Compound & Space group & Functional & Result \\
\hline
Mg2BaN2 & P-3m1 & DFT-r2SCAN & energy separation between the two highest valence bands 0.03 eV \\
C8H12CuN6O6S2 & P2_1/c & r²SCAN+rVV10 & ΔEf -0.14 eV per atom \\
Cr2P4O13 & P2_1/c & r²SCAN+U & elastic modulus c46 6.8 GPa \\
YMgScSe4 & Imma & r²SCAN+rVV10 & bulk modulus B0 61 GPa \\